DFT results

## (100)-oriented ordered In0.8Ga0.2P0.8Sb0.2 surface [Imm2, orthorhombic], 4.2 Å film
PBEsol results
EA: 4.12 eV

## (010)-oriented Ti3Ir2NiIn2Al surface [Amm2, orthorhombic], 6.3 Å film
r2SCAN-L results
density of states within about 0.2 eV of the Fermi energy: 1.075 states/eV per atom

## nickel(II) selenide [P-3m1, trigonal], sheet, 2 layers
LDA results
energy of cleavage: 0.28 J m-2

## KCdBiCl6 [P312, trigonal]
vdW-DF3-opt1 results
remark: doubtful: it includes the strain energy of another functional's geometry
formation energy per atom: -1.43 eV per atom

## MnFe5Co6 [C2/m, monoclinic], nickel atom occupying a cobalt lattice site (next to 6 Fe and 2 Mn), 1 in 12
r²SCAN results
density of states within about 0.4 eV of the Fermi energy: 0.398 states/eV per atom
spin polarization around the Fermi energy: -28.72 %
cell spin magnetic moment: 57.62 μ_B
maximum spin magnetic moment on a single atom: 3.531 μ_B

## PtAg3 [Pm-3m, cubic], gallium atom occupying a silver lattice site, 1 in 24
PBEsol results
density of states within about 0.4 eV of the Fermi energy: 0.274 states/eV per atom

## YNi2In [P63/mmc]
HSE06 results
remark: doubtful: it includes the strain energy of another functional's geometry
formation energy per atom: -0.45 eV per atom

## (010)-oriented Sr4Ca3Zn2 surface [C2/m, monoclinic], 8.5 Å film
PBEsol results
density of states within about 0.2 eV of the Fermi energy: 1.288 states/eV per atom

## Sr6Cu5AgZn6 [P-6, hexagonal]
WC results
remark: doubtful: it includes the strain energy of another functional's geometry
formation energy referenced to the P-62m phases of SrAgZn and SrCuZn: 1.502 meV/atom

## NiCuAl3 [R3m, rhombohedral]
EAM (force field) results
remark: doubtful: it relaxed to a cell whose proportions differ from the given one's by over 8%; without LO-TO splitting
highest optical phonon frequency at Γ: 290 cm-1

## Sn2Ge3C [Cm, monoclinic], neutral vacant germanium site (next to 1 C), 30-atom cell
r²SCAN results
remark: doubtful: the average over energy may be far from the value at the Fermi level itself, and can even change the other way
density of states within about 0.4 eV of the Fermi energy: 0.199 states/eV per atom

## Mg3Hf2TiPd6 [Cmmm, orthorhombic]
MACE-MPA-0 (machine-learned potential) results
Voigt–Reuss–Hill shear modulus: 28.84 GPa
Young's modulus E in the Hill approximation: 77.59 GPa
highest zone-center phonon frequency of the computed cell: 257.9 cm-1
Poisson's ratio from the Hill-averaged bulk and shear moduli: 0.345
isotropic aggregate V_P: 3.676 km/s
isotropic aggregate V_S: 1.787 km/s

## (100)-oriented LaGa2Al4 surface [Cmmm, orthorhombic], 4.2 Å film
r2SCAN+SOC results
vacuum work function: 4.04 eV

## CoAu2Ga2 [P3m1, trigonal]
r²SCAN results
density of states within about 0.4 eV of the Fermi energy: 0.444 states/eV per atom
spin polarization around the Fermi energy: -30.98 %
maximum spin magnetic moment on a single atom: 1.760 μ_B

## Cd5Hg3Se2Te6 [Pmm2], Br substituting for Te (site 2 of 4), 1 in 12
PBEsol results
remark: doubtful
ΔE_sub: -0.18 eV

## Sn2Pt2S5Se3 [Pm], neutral Sn vacancy (next to 5 S and 1 Se), 24-atom cell, from the pure elements
r2SCAN+D3(BJ) results
formation energy E_f: 5.69 eV